Calculations on a Zr–vacancy defect pair (Zr_Hf–V_O) in monoclinic HfO2 (space group P21/c) (O site type: 3 × Hf at mean 2.08 Å, spin polarization 0 μB at q = +2 and 1 μB at q = +1) with DFT-r2SCAN yield a generalised configuration coordinate offset ΔQ between the +2 and +1 charge states of 3.18 amu^½ Å and a maximum atomic displacement between charge states +2 and +1 of 0.20 Å.